Simulation summary

## CsO4Rb2Re [I-4, no. 82], +0.8% biaxial strain in the (001) plane
r²SCAN results
strain energy: 0.462 meV/atom
mean in-plane stress (negative in compression): 0.420 GPa